r2SCAN meta-GGA gives a neutral Al-on-P antisite (Al_P) (next to 4 Ga) in AlGa3P3Sb (No. 38) (32-atom cell) an average outward displacement of the defect's nearest neighbors of 0.063 Å and a largest displacement of a host atom of 0.135 Å.

MACE-MPA-0 (machine-learned potential) predicts that Ti2NbPd8 (C2/m) has a volume per atom of 15.6 A^3/atom.